{"formula": "amorphous indium zinc oxide with an atomic In:Zn ratio of 2:1", "case": "In atom (bonded to 6 O; 3.94 Å from the defect) at an O vacancy holding one H (charge -1; as H on metal; the missing O was bonded to 3 In and 1 Zn; nearest metals In at 1.8 Å, In at 2.3 Å, Zn at 2.7 Å, In at 3.7 Å and In at 3.8 Å)", "xc": "r2SCAN", "remark": "not checked against measurements; a learned potential made the glass; it may ionize in a larger cell; metals trap two of the electrons, and in HSE06 such forms are almost never as stable as charge +1; without the cell's charged background, about 0.2 eV higher per unit of positive charge; with the core hole its sign may differ", "initial-state In 1s binding-energy shift (relative to its element's mean in the defect-free film) [eV]": -0.64, "initial-state In 1s binding-energy shift (relative to the same atom without the defect) [eV]": -0.47}
{"formula": "Al₂O₃-covered, arsenic-terminated In₀.₅Ga₀.₅As(001)", "case": "As atom (bonded to 1 Ga at 2.45 Å, 1 Al at 2.59 Å and 1 In at 2.67 Å; 2.3 Å from the defect's centre; 0.8 Å into the In0.5Ga0.5As from the interface) at an As dangling bond (backed by one Al, one Ga and one In) with added OH (charge -2; 0.1 Å into the In0.5Ga0.5As from the interface) in a stack", "xc": "r2SCAN ΔSCF on HSE06 geometries", "remark": "atoms' shifts narrowly missed their lab check; one small model of the interface; the alloy is an ordered stand-in; the passivant doesn't stay bonded at the defect; the defect has rebonded away from its first site", "core-level As 3d binding-energy shift (relative to the same atom without the defect) [eV]": -1.62}
{"formula": "α-quartz O₂Si", "sg": "P3₂21", "case": "Hᵢ-C_Si pair, net magnetization 1 μB (q = 0), 0 μB (q = -1), metastable geometry for q = -1", "xc": "HISS", "remark": "it has rearranged away from the named sites; one charge is never the lowest (negative U); this method missed its lab check", "transition level above valence band (0/-1) [eV]": 7.01, "transition level below conduction band (0/-1) [eV]": 1.96}
{"formula": "HfSe₂", "sg": "P3̄m1", "case": "cleavage fracture on (0001) planes, 1T polytype, split across a 3.10 Å interplanar gap, selenium exposed on both sides", "xc": "r2SCAN+rVV10", "remark": "on a k-mesh that may miss the band edges", "theoretical band gap (at a rigid opening of 1.05 Å) [eV]": 0.81, "theoretical band gap (at a rigid opening of 1.4 Å) [eV]": 0.82, "theoretical band gap (at a rigid opening of 1.9 Å) [eV]": 0.82, "theoretical band gap (at a rigid opening of 2.6 Å) [eV]": 0.83, "theoretical band gap (at a rigid opening of 3.6 Å) [eV]": 0.83}